First-principles data

| Crystal | Space group | Functional | Result | lab value |
|---|---|---|---|---|
| alpha-manganese telluride | - | r²SCAN | mass density 6.19 g/cc; cohesive energy of the solid 3.31 eV/atom | density 6 g/cm³ (hexagonal, 298 K), cohesive energy 585 kJ/mol (heats of formation) |
| mohite (dicopper tin trisulfide) | - | HSE | theoretical smallest valence-to-conduction band separation at the same k-point 0.58 eV | - |
| K2NiF4-type barium orthostannate | - | G0W0@r2SCAN, before the exciton | theoretical QP gap Eg (G₀W₀, no e–h interaction) 4.80 eV | - |
| URu2Si2 | I4/mmm | r²SCAN | formation energy -0.83 eV/atom | - |
| RuNbO4 | Pc | a study of an altermagnet's splitting in HSE06 (with r2SCAN's k-mesh correction) | mean AM spin splitting at the HSE06 level 0.100 eV | - |
| MgTi3CN3 | Pm-3m | r²SCAN | net spin moment 0.00 Bohr magnetons per atom | - |
| C5H4O2S2 | P-1 | r2SCAN+D4 | net spin moment 0.00 Bohr magnetons per atom | - |
| CoFeF6 | P4/mmm | r2SCAN+U | cell volume per atom 14.0 Å^3/atom | - |
| CsFeSeO4 | C2 | GGA-PBE | maximum magnetic moment on an individual atom 3.18 Bohr magnetons; magnetization 0.00 T; energy advantage of parallel spin alignment over the best alternative arrangement -605 meV per magnetic atom | - |
| Fe3O4 | Pm | r2SCAN+U | mass density 5.01 g/cc; E_compound − E_competing phases 56 meV atom⁻¹ | Fe3O4 (spinel, Fd-3m): density 5.24 g/cm³ (X-ray density) |
| Cs2Si2S5 | I-42m | HSE | theoretical band gap 3.88 eV | - |
| Mg2RuSn | F-43m | r²SCAN | formation energy -0.05 eV/atom | - |
| CuNiO2 | C2/m | HSE | theoretical band gap 3.10 eV | CuNiO2 (phase not stated): band gap 2.4 eV (sol-gel film on p-Si) |
| PbPd3O4 | Pm-3n | GGA-PBE | formation energy -0.58 eV/atom | - |
| V2ReMn | Fm-3m | r²SCAN | maximum magnetic moment on an individual atom 2.65 Bohr magnetons; magnetization 0.04 T; magnitude of the spin polarisation P at the Fermi energy 26 % | - |
| GdBO3 | P21/c | r2SCAN+rVV10 | mass density 6.12 g/cc; E_compound − E_competing phases 33 meV atom⁻¹; cohesive energy of the solid 7.16 eV/atom | - |